K3OI (Pm-3m) was studied in r2SCAN+rVV10, where its mean phonon frequency (K) equals 113 cm-1, its mean phonon frequency (O) equals 253 cm-1 and its mean phonon frequency (I) equals 57 cm-1.